With HSE06 on r2SCAN geometries, we obtain for an O atom (bonded to 1 In, 1 Ga and 1 Zn; 3.35 Å from the defect) at an O vacancy holding one H (charge +1; as H on metal; the missing O was bonded to 3 In and 1 Zn; nearest metals In at 2.2 Å, In at 2.3 Å, Zn at 2.5 Å, In at 2.6 Å and Ga at 3.3 Å) in a-In–Ga–Zn–O with cation ratio In:Ga:Zn = 4:1:1 (remark: such values missed their lab check; a learned potential made the glass) a ¹⁷O C_Q of 4.64 MHz. With HSE06 on r2SCAN geometries, we obtain for an O atom (bonded to 3 Ga; 3.26 Å from the defect) at an O vacancy with two H 4.2 and 7.2 Å away (charge +2; as one H on metal and a hydroxyl; the missing O was bonded to 3 Ga; the metals nearest to the vacant site are Ga at 1.9 Å, Ga at 2.2 Å, Ga at 2.3 Å, Ga at 3.0 Å and Ga at 3.0 Å) in a-InGaO (In:Ga = 1:5) (remark: such values missed their lab check; a learned potential made the glass) a ¹⁷O C_Q of 5.37 MHz. With LAK on r2SCAN geometries, we obtain for an O atom (bonded to 1 In and 2 Ga; 3.09 Å from the defect) at an O vacancy holding one H (charge -1; as H on metal; the missing O was bonded to 2 Ga and 1 Zn; nearest metals Ga at 1.5 Å, Ga at 1.7 Å, Zn at 2.1 Å, Zn at 3.2 Å and Zn at 3.4 Å) in a-In–Ga–Zn–O with cation ratio In:Ga:Zn = 1:1:2 (remark: such values missed their lab check; a learned potential made the glass; metals trap two of the electrons, and in HSE06 such forms are almost never as stable as charge +1) a ¹⁷O C_Q of 4.80 MHz. With LAK on r2SCAN geometries, we obtain for an O atom (bonded to 3 Ga at 1.88 to 1.91 Å) in amorphous In-Ga oxide (In:Ga = 1:2) (defect-free, quenched sample 4) (remark: such values missed their lab check; a learned potential made the glass) a ¹⁷O C_Q of 5.83 MHz. With r2SCAN meta-GGA, we obtain for an O atom (bonded to 1 Ga and 3 Zn; 3.52 Å from the defect) at an O vacancy holding two H (charge 0; as two H on metals; the missing O was bonded to 2 Ga and 1 Zn; nearest metals Ga at 1.7 Å, Ga at 2.9 Å, Ga at 3.1 Å, Zn at 3.6 Å and Ga at 3.7 Å) in a-GaZnO (Ga:Zn = 1:1) (remark: such values missed their lab check; a learned potential made the glass; includes a lasting rearrangement of the glass) a ¹⁷O C_Q of -3.49 MHz and an electric-field-gradient (EFG) asymmetry η of 0.36. With LAK on r2SCAN geometries, we obtain for an O atom (bonded to 2 In and 2 Zn at 1.98 to 2.39 Å) in a-InZnO (In:Zn = 1:1) (pristine, quenched model 6) (remark: such values missed their lab check; a learned potential made the glass) a ¹⁷O C_Q of -1.74 MHz. With LAK on r2SCAN geometries, we obtain for an O atom (bonded to 2 Ga and 1 Zn; 3.07 Å from the defect) at an O vacancy holding two H (charge +2; as one H on metal and a hydroxyl; the missing O was bonded to 3 Ga and 1 Zn; nearest metals Ga at 1.8 Å, Ga at 2.0 Å, Ga at 2.4 Å, Zn at 2.7 Å and Ga at 3.5 Å) in amorphous In-Ga-Zn oxide (In:Ga:Zn = 1:4:1) (remark: such values missed their lab check; a learned potential made the glass) a ¹⁷O C_Q of 5.48 MHz. With LAK on r2SCAN geometries, we obtain for an O atom (neighbours Ga at 1.81 Å (which has 4 O), Zn at 2.06 Å (5 O), In at 2.23 Å (6 O), In at 2.31 Å (6 O); 2.72 Å from the defect) at an O vacancy (charge +2; the missing O was bonded to 1 In, 2 Ga and 1 Zn; nearest metals Zn at 2.4 Å, Ga at 2.5 Å, In at 2.8 Å, Ga at 2.9 Å and Ga at 3.5 Å) in a-In–Ga–Zn–O with cation ratio In:Ga:Zn = 3:2:1 (remark: such values missed their lab check; a learned potential made the glass) a ¹⁷O C_Q of 2.35 MHz and an electric-field-gradient (EFG) asymmetry η of 0.54.